twofold-coordinated O with a dangling bond (bonded to two Hf) near the a-HfO2/monolayer-MoS2 interface, 1.4 Å into the amorphous HfO2 from interface 2, total charge 0, reaction: O-H + H′2 → O-H′ + HH′; r2SCAN+rVV10 + harmonic transition-state theory (remark: one path at one site in one model; only H's modes are counted; no tunnelling; not checked against measurements); KIE (k_H/k_D) of the forward reaction at 125 °C 2.8; KIE (k_H/k_D) of the forward reaction at 400 °C 2.3; factor by which the reverse reaction is faster with hydrogen than with deuterium at 125 °C 2.6; factor by which the reverse reaction is faster with hydrogen than with deuterium at 400 °C 2.2
alpha-quartz SiO2 [P3221], As on Si's site next to Zr on Si's site, charge 0, spin 1/2, about C1 symmetry, nucleus: O with 1 Si at 1.63 Å and 1 As at 1.75 Å, 1.75 Å from the atom with the most spin; HSE06 hybrid DFT (remark: this charge is never the stable one); p-projected spin magnetization within the atom's PAW sphere 0.043 electrons
Al3InAs4 [P-43m, No. 215], Zn(Al), ordered alloy; r2SCAN with HSE06 band edges (remark: may be too deep; only probably shallow; this method missed its lab check); (0/1−) charge transition level above the VBM 0.16 eV; (0/1−) charge transition level below the CBM 1.99 eV
pristine Al(111), band of the Al-F stretch of F bonded to Al and Mo (the lower in wavenumber of 2 such; 3 modes per cell) at the reacting site after the step MoF6 → MoF5* + F*, cell area 1.1 nm²; r2SCAN+rVV10 (remark: not checked against measurements; the product may have lower forms); infrared intensity per cell for polarization perpendicular to the surface 6.0 km/mol
HF-mediated Si–Ge bond scission in the SiGe model cluster SiH2(GeH3)-GeH3 in water, 1 extra explicit H2O, etchant concentration 1 mol/L, stepwise via adduct; LC-ωPBE-D3(BJ)/SMD//B3LYP-D4 (remark: this method missed its lab check); Gibbs energy change ΔG for forming the prereaction complex from the separated reactants at 25 °C 27.8 kJ mol⁻¹; ΔG(separated reactants → intermediate adduct) at 25 °C 146.7 kJ mol⁻¹; relative Gibbs energy of TS2 (Si-Ge cleavage and H transfer, 25 °C, separated reactants = 0) 153.2 kJ mol⁻¹
Nb(110) + 9.8 I/nm² (adsorbed on the bare surface), reaction 1/2 I2(g) → I(surface), 0.92 nm² surface cell; r2SCAN+rVV10 (remark: this method missed its lab check; a rebuilt layer, which a real surface needn't reach); mean ΔE_rxn from zero up to this coverage -2.20 eV; ΔE_r averaged over the coverage interval starting at 6.5 nm⁻² and ending at this coverage -0.72 eV
pristine Mo(110), band of the rock of CH3 bonded to Si (mixed with the rock of CH3 bonded to Mo and Si; the higher in wavenumber of 2 such; one mode per cell) at the reacting site before the step F* + SiMe3* → SiMe3F (earlier: SiMe3F dissociates at its bond to F), cell area 1.1 nm²; r2SCAN+rVV10 (remark: such values missed their lab check in r2SCAN+rVV10); harmonic vibrational frequency 820 cm^-1; ν̃_harm with H replaced by ²H 658 cm^-1
gaseous VO(OH), name: hydroxooxovanadium; binary-encounter-Bethe (BEB) theory on G0W0 levels//ωB97X-D3(BJ) (remark: not checked against measurements); electron-impact ionisation rate coefficient for Maxwellian electrons at kT = 2 eV 2.4e-16 m³/s; electron-impact ionisation rate coefficient for Maxwellian electrons at kT = 3 eV 1.8e-15 m³/s; electron-impact ionisation rate coefficient for Maxwellian electrons at kT = 5 eV 1.1e-14 m³/s; electron-impact ionisation rate coefficient for Maxwellian electrons at kT = 10 eV 5.5e-14 m³/s